Calculated properties

Calculations on a surface Si atom (bonded to F and 3 Si, and to N of the adsorbate; 1.3 Å below the adsorbate-free surface's top heavy atom) beside intact adsorbed N2H4 on F-terminated Si(100)-(2×1) (one F per dimer atom) (at a coverage of 0.85/nm²) with PBEsol ΔSCF on r2SCAN+rVV10 geometries yield a core-level Si 2p3/2 binding energy (from the vacuum level of the adsorbate-free surface, calibrated to one measured line) of 106.86 eV and a core-level Si 2p3/2 binding-energy shift (relative to the substrate's own line) of 1.22 eV.